First-principles data

Compound; Theory; Remark; Result
NbGe2 (10-11) deposited on BeO (10-10); r²SCAN+rVV10; this method failed a lab check: work of separation; work of separation 0.55 J/m²
MgB2 (10-11) contact to Y2O3 (110); r²SCAN+rVV10 with HSE06 band edges; this method failed a lab check: a barrier's change between two metals on one substrate; "electron barrier 1.15 eV; hole barrier 4.52 eV"
NdCuS2 (001)/hexagonal CdS (11-20) stack; r²SCAN+rVV10 with HSE06 band edges; 4f levels left out; "valence offset (film less substrate) 1.03 eV; conduction offset (film less substrate) 0.91 eV"
P2/c ScNbO4(110) on F-43m InAs(110); r²SCAN+rVV10 with HSE06 band edges; -; "valence offset (film less substrate) -3.45 eV; conduction offset (film less substrate) 1.39 eV"